r2SCAN+rVV10 gives the Mössbauer signal from 119Sn nuclei in Ag2CdSnSe3S (Cm) a chemical isomer shift of tin relative to SnO2 or CaSnO3 of 1.62 mm/s, a quadrupolar splitting for Sn of 0.06 mm/s, an EFG tensor eigenvalue V_zz for Sn of -0.66 ×10²¹ V/m² and an EFG asymmetry parameter η at the Sn site of 0.68.